First-principles data

| formula | space group | theory | bulk modulus [GPa] |
|---|---|---|---|
| CaAu3Ga4 | P4/mmm | r²SCAN+rVV10 | 89 |